Computed values

When Ga4BAs5 (R3m) (-0.5% uniaxial strain along [11-20]) is calculated with GGA-PBEsol (remark: without LO-TO splitting), the highest Γ-point phonon frequency is 616 1/cm.
When Ti2MoNi (P4/mmm) is calculated with WC (remark: doubtful), the average electron speed at the Fermi level is 2.843 10⁵ m/s.
We ran r²SCAN on Li2BeSnSe4 (I-4) (remark: without LO-TO splitting) and found that its highest Γ-point phonon frequency is 464 1/cm.
We ran rVV10 on ZnSn (Pm-3m) and found that its D(E) averaged from about 0.2 eV below to about 0.2 eV above EF is 0.459 states/eV per atom and its average electron speed at the Fermi level is 13.38 10⁵ m/s.
When VW (Fd-3m) is calculated with r²SCAN, the crystal density is 13.33 g/cm^3, the avg. NN distance rNN is 2.668 angstrom, the a is 6.162 angstrom and the ⟨d⟩ from the V site to its 8 NNs is 2.668 angstrom.
We ran HSE on Pb2CdSSe2 (Imm2) and found that its calculated electronic band gap is 0.89 eV.
We ran WC on PdCuSb2 (P-3m1) and found that its D(E) averaged from about 0.2 eV below to about 0.2 eV above EF is 0.401 states/eV per atom and its average electron speed at the Fermi level is 7.791 10⁵ m/s.
When Mg3HgTe4 (P-43m) is calculated with RS-DDH+SOC, the calculated Eg^dir is 1.882 eV.